At the r2SCAN meta-GGA level, the Ni 2p core level of Ni7Si (#225) (reference: NiAl, in space group 221) shows a binding energy relative to the Fermi level of 852.33 eV, a core-level shift of -0.47 eV, a ΔBE (initial-state contribution) of 0.07 eV and a final-state contribution to the CLS of -0.54 eV.

According to HSE06 with spin–orbit coupling, holes in CuGeON (#26) has a S (600 K, doping 1e+18 cm⁻³) of 639 μV K⁻¹, a S (600 K, doping 1e+19 cm⁻³) of 441 μV K⁻¹, a S (600 K, doping 1e+20 cm⁻³) of 245 μV K⁻¹ and a S (600 K, doping 1e+21 cm⁻³) of 71 μV K⁻¹.

At the r²SCAN with spin–orbit coupling level, AgV3O8 (#11) (remark: The undoped crystal's own electrons and holes change the coefficient by 10 μV/K or more up to 10¹⁸ per cm³ at 600 K and up to 10²⁰ at 900 K, and the second set's often at heavier doping and lower temperature too. Those values, of which some even have their sign reversed, hang on the gap, and on giving electrons and holes the same relaxation time. r2SCAN usually makes a gap too narrow. HSE06 gives these bands a gap of 2.04 eV; The holes are so heavy that they may hop rather than move in bands, which the calculation assumes) shows an intrinsic thermopower along the most conductive direction at 600 K of -844 μV K⁻¹, an intrinsic thermopower along the most conductive direction at 900 K of -583 μV K⁻¹, a 600 K undoped thermopower along the axis of second-highest σ of 885 μV K⁻¹, a 900 K undoped thermopower along the axis of second-highest σ of 623 μV K⁻¹, a Seebeck coefficient S of the undoped material at 600 K along the principal axis of lowest conductivity of 236 μV K⁻¹ and a Seebeck coefficient S of the undoped material at 900 K along the principal axis of lowest conductivity of 217 μV K⁻¹.

According to r2SCAN meta-GGA, L12 YPd3 (Pm-3m) has a dω_max/dP of 3.3 cm-1/GPa, a mode Grüneisen parameter of the highest-frequency phonon of 2.47, a lowest mode Grüneisen parameter γi, excluding modes below 50 cm-1 of 2.2 and a bulk modulus B of 137 GPa.

At the r2SCAN meta-GGA level, MgF2 (Pbcn) shows a phonon-induced slope of Eg(T) at 300 K without thermal expansion of -1.41 meV/K, an explicit (electron-phonon) part of the zero-point shift of Eg of -969 meV and an explicit electron-phonon contribution to the Eg shift at 300 K (zero-point plus thermal) of -1179 meV.

At the r2SCAN meta-GGA level, Ba2Zr6O13 (#12) shows an E_form of -3.46 eV/atom.

At the r²SCAN+rVV10 level, CaSnI4 (C2/m) (at 300 K) shows a median phonon mean free path for heat conduction of 11 nm, a median group speed of heat-conducting phonon modes of 1.3 km s⁻¹ and a median lifetime of the phonons responsible for heat conduction of 9.2 ps.

According to r²SCAN+U with spin–orbit coupling, Ca4NiO6 (R-3c) (remark: The holes are so heavy that they may hop rather than move in bands, which the calculation assumes) has an intrinsic S at T = 900 K (DOS scattering model) of -862 μV K⁻¹.

At the HSE06 with spin–orbit coupling level, Sr2CaAs2 (#72) shows an intrinsic electrical conductivity divided by the relaxation time at 900 K of 0.00021 ×10¹⁸ per Ω m s.

At the r²SCAN+rVV10 and r²SCAN level, InAl2As3 (#9) shows a stiffness coefficient c44 of 34.2 GPa, a stiffness coefficient c55 of 33.9 GPa, a stiffness coefficient c66 of 42.4 GPa, a stiffness coefficient c15 of 11.9 GPa, a stiffness coefficient c25 of -11.8 GPa and a stiffness coefficient c35 of 0.1 GPa.

According to r²SCAN+U+rVV10, MoCl3 (molybdenum trichloride) (#163) (600 K) has a median group velocity of heat-carrying phonons along the direction of lowest thermal conductivity of 1.2 km s⁻¹ and a median relaxation time of heat-carrying phonons along the lowest-κ direction of 5.9 ps.

At the r²SCAN+U and HSE06 level, CsV3[BP2O8(OH)2]2·2H2O (#12) shows a maximum polar LO phonon wavenumber of 3515 cm^-1.

According to r²SCAN with spin–orbit coupling, holes in Cd3Te2S (#156) (remark: The undoped crystal's own electrons and holes change the coefficient by 10 μV/K or more up to 10¹⁸ per cm³ at 600 K and up to 10¹⁹ at 900 K, and the second set's often at heavier doping and lower temperature too. Those values, of which some even have their sign reversed, hang on the gap, and on giving electrons and holes the same relaxation time. r2SCAN usually makes a gap too narrow. HSE06 gives these bands a gap of 0.70 eV) has a S (900 K, doping 1e+18 cm⁻³) of -74 μV K⁻¹, a S (900 K, doping 1e+19 cm⁻³) of 246 μV K⁻¹, a S (900 K, doping 1e+20 cm⁻³) of 168 μV K⁻¹ and a S (900 K, doping 1e+21 cm⁻³) of 88 μV K⁻¹.

According to r2SCAN meta-GGA, BaMgSn (#62) has a Ba RMS displacement per axis at 0 K of 0.043 Å, a Mg RMS displacement per axis at 0 K of 0.065 Å and a Sn RMS displacement per axis at 0 K of 0.041 Å.

According to r²SCAN+rVV10, Sr2Bi2O2Te3 (C2/m) (at 600 K) has a median phonon mean free path for heat conduction of 6.5 nm, a median group speed of heat-conducting phonon modes of 1.5 km s⁻¹ and a median lifetime of the phonons responsible for heat conduction of 4.5 ps.

According to r2SCAN meta-GGA, Na3NpO4 (#69) (remark: without LO-TO splitting) has a top zone-centre optical mode of 620 cm^-1.

According to r²SCAN with spin–orbit coupling, electrons in BaGeSi3O9 (P-6c2) has a S (900 K, doping 1e+18 cm⁻³) of -561 μV K⁻¹, a S (900 K, doping 1e+19 cm⁻³) of -364 μV K⁻¹ and a S (900 K, doping 1e+20 cm⁻³) of -179 μV K⁻¹.

At the r²SCAN+rVV10 level, ordered In0.875Ga0.125P (#216) (300 K) shows a phonon frequency below which 50% of the heat is carried of 51 cm^-1 and a phonon frequency below which 90% of the heat is carried of 85 cm^-1.

According to r²SCAN+U, Ba3MnSb2O9 (#164) (remark: may be too low, without LO-TO splitting) has a highest lattice vibrational frequency of 697 cm^-1.

According to r²SCAN+U, Ag2CuMnF8 (I-4m2) (remark: has imaginary modes) has a most negative vibrational frequency of the lattice of -101 cm^-1.

According to r²SCAN and r²SCAN+rVV10, CuAlP2S6 (R3) has a maximum polar LO phonon wavenumber of 591 cm^-1.

At the r2SCAN meta-GGA level, Li5SbO5 (C2/m) shows a position of the strongest infrared absorption band of 355 cm^-1, an IR intensity of the most intense mode of 1494 km/mol, a total infrared intensity of 6436 km/mol and a maximum polar LO phonon wavenumber of 817 cm^-1.

According to r2SCAN meta-GGA, ScTi2N2 (#71) has a mean on-site interatomic force constant (IFC) for Sc of 190 N/m, a mean on-site interatomic force constant (IFC) for Ti of 245 N/m and a mean on-site interatomic force constant (IFC) for N of 227 N/m.

At the r2SCAN meta-GGA level, BaZnCr2O8 (#148) (300 K) shows a κL along a of 2.1 W m⁻¹ K⁻¹, a lattice thermal conductivity κl in the b direction of 2.1 W m⁻¹ K⁻¹ and a κ_lat (c axis) of 1.5 W m⁻¹ K⁻¹.